r²SCAN run on Be5SSe4 (R3m) (remark: without LO-TO splitting) finished: highest optical phonon frequency at Γ = 612 cm-1
HSE06 run on Al2As3In2Sb (P-4m2), uniaxial [001] strain of +1.5% finished: mean transverse strain ε_trans = -0.483 %
HSE06 run on Al5PSb4 (I-4), -2.4% biaxial strain in the (001) plane finished: calculated Eg^dir = 1.905 eV
HSE12 run on CoPt2Ni (P2/m), +1.2% biaxial strain in the (001) plane finished: calculated VBM–CBM gap = 0.0 eV
r²SCAN+rVV10 run on MnPt2Ga (P4/mmm) (remark: not the ground state) finished: density of states within about 0.2 eV of the Fermi energy = 0.254 states/eV per atom, average electron speed at the Fermi level = 6.430 10⁵ m/s, spin polarisation in the vicinity of the Fermi level = -14.63 %, max. atomic spin moment ms = 4.111 Bohr magnetons
optB88-vdW run on 3R-niobium diselenide (R3m), under uniaxial strain of -1.5% in the [11-20] direction, other dimensions fixed (remark: without LO-TO splitting) finished: highest optical phonon frequency at Γ = 276 cm-1
r²SCAN run on Cs2F6Pb (P-3m1), 4.5 GPa finished: lowest Γ-point phonon frequency excluding acoustic modes (imaginary reported as negative) = 81.85 cm-1, average ε∞ = 2.535, directionally averaged long-wavelength refractive index = 1.592, birefringence Δn (ne − no) = -0.024
r²SCAN run on SnPtO4 (P2/m) finished: volume per atom = 12 A^3/atom